Calculated properties

CoFe in Pm-3m (in shear on (110) along [001], other stresses relaxed) was studied in PBEsol (remark: not checked against measurements; approximate; only a few wavevectors were tested), where its ideal strength (true stress, limited by phonon instability) equals 19.3 GPa and its γ_eng at first instability equals 18.2 %.
Within r2SCAN, cubic zirconium nitride in Fm-3m (in biaxial tension in (100), equal strains in the plane, free along its normal) (remark: not checked against measurements; approximate; only a few wavevectors were tested) is found to have an ideal strength (true stress, limited by phonon instability) of 29.7 GPa and an equibiaxial engineering strain at the onset of instability of 8.0 %.
Within r2SCAN, Ru in Fm-3m (in biaxial tension in (100), equal strains in the plane, free along its normal) (remark: not checked against measurements; run without spin, though a magnetic state lies lower at the highest stress; approximate; only a few wavevectors were tested) is found to have an ideal strength (true stress, limited by phonon instability) of 22.9 GPa and an equibiaxial engineering strain at the onset of instability of 5.3 %.
Within r2SCAN, TiAl in P4/mmm (L10 structure, in shear on (001) along [110], other stresses relaxed) (remark: not checked against measurements; run without spin, though a magnetic state lies lower at the highest stress; approximate; only a few wavevectors were tested) is found to have an ideal strength (true stress, limited by phonon instability) of 17.1 GPa and a γ_eng at first instability of 18.8 %.
Within r2SCAN, NiSi2 in Fm-3m (fluorite-type structure, in shear on (001) along [110], other stresses relaxed) (remark: not checked against measurements; approximate; only a few wavevectors were tested) is found to have a critical true stress σc (elastic instability occurs first) of 19.0 GPa and a γ_eng at first instability of 31.2 %.
cubic nickel in Fm-3m (in shear on (111) along [-1-12], other stresses relaxed) was studied in PBEsol (remark: not checked against measurements; approximate; only a few wavevectors were tested), where its critical true stress σc (elastic instability occurs first) equals 14.7 GPa and its γ_eng at first instability equals 16.1 %.